DFT results

Formula & System & Theory & Remark & Result \\
\hline
Ne–Cl pair (neutral atoms, isolated) & most stable electronic state found, E = 0 for the dissociated atoms & scalar-relativistic CCSD(T) & not checked against measurements & interaction energy ΔE$_{int}$ at 1.6 Å 4.519 eV; interaction energy ΔE$_{int}$ at 1.8 Å 2.135 eV; interaction energy ΔE$_{int}$ at 2 Å 0.977 eV; interaction energy ΔE$_{int}$ at 2.2 Å 0.430 eV; interaction energy ΔE$_{int}$ at 2.4 Å 0.178 eV; interaction energy ΔE$_{int}$ at 2.6 Å 0.065 eV \\
isolated slab with 3 metal-atom layers built from bulk non-polar Pbcn Hf$_{0.5}$Zr$_{0.5}$O$_{2}$ in the (111) orientation & bare slab with cations ordered in alternating Hf and Zr planes, Miller indices for a 4.9 × 5.7 × 5.2 Å cell & r2SCAN+rVV10 & not checked against measurements; it may have no barrier to the lower form; only metastable & interlayer spacing between cation layers 1 and 2 (numbered from the surface with the higher vacuum level) 3.026 Å; interlayer spacing between cation layers 2 and 3 (numbered from the surface with the higher vacuum level) 3.030 Å \\
wurtzite-type CoO(0001) surface with a bridging OH coverage of 5.7 nm⁻² (model of the native oxide of Co) & reaction Ru(tmm)(CO)3 → Ru(tmm)(CO)2* + CO (Ru(tmm)(CO)3 = tricarbonyl(trimethylenemethane)ruthenium), A = 1.40 nm², P = 10 Pa & transition-state theory on rev-vdW-DF2//r2SCAN+rVV10 & this method missed its lab check on sticking probabilities; a lower path may exist; this method nearly closes the oxide's gap & log10 of the surface reaction rate constant relative to the adsorbed state, k in s⁻¹, T = 250 °C -0.1 \\
amorphous In-Ga-Zn oxide (In:Ga:Zn = 5:1:3) & Zn atom (bonded to 4 O; to 5 O without the defect; 3.61 Å from the defect) at interstitial H (charge -1; as H on metal; nearest metals Zn at 1.7 Å, In at 1.9 Å, In at 2.9 Å, Zn at 3.1 Å and In at 3.5 Å) & LAK on r2SCAN geometries & such values missed their lab check; a learned potential made the glass; usually not the lowest form at this charge; includes a lasting rearrangement of the glass & ⁶⁷Zn NQCC (C_Q) 42.3 MHz \\